With r2SCAN+rVV10 and r2SCAN, we obtain for Ag<sub>3</sub>S<sub>2</sub>SbSe<sub>2</sub> (C2, monoclinic) (remark: signs depend on the cell's orientation) a piezoelectric coefficient e14 of -0.14 C/m², a piezoelectric coefficient e16 of 0.18 C/m², a piezoelectric coefficient e21 of 0.34 C/m², a piezoelectric coefficient e22 of 0.32 C/m², a piezoelectric coefficient e23 of -0.16 C/m² and a piezoelectric coefficient e25 of -0.12 C/m².
Calculations on ordered Hf<sub>0.75</sub>Zr<sub>0.25</sub>O<sub>2</sub> (P1, triclinic) with r2SCAN (remark: signs depend on the cell's orientation) yield a piezoelectric coefficient e21 of -1.55 C/m², a piezoelectric coefficient e22 of -1.32 C/m², a piezoelectric coefficient e23 of -1.83 C/m², a piezoelectric coefficient e24 of 0.04 C/m², a piezoelectric coefficient e25 of 0.04 C/m² and a piezoelectric coefficient e26 of 0.17 C/m².